Computed values

| Formula | System | Functional | TS distance between the two H atoms that become bonded [angstrom] | R(Si-H) in the transition-state geometry, shorter of the two bonds broken [angstrom] | R(Si-H) in the transition-state geometry, longer of the two bonds broken [angstrom] | Lower limit of the transition-state imaginary frequency [cm⁻¹] |
|---|---|---|---|---|---|---|
| H-covered Si(001)-2×1, with one Ge atom just under the site | reaction H* + H* → H2(g) (recombinative desorption) at the two atoms of one dimer (Si-H and Si-H), 2.36 nm² cell | r2SCAN+rVV10 | 0.96 | 1.69 | 2.12 | 843 |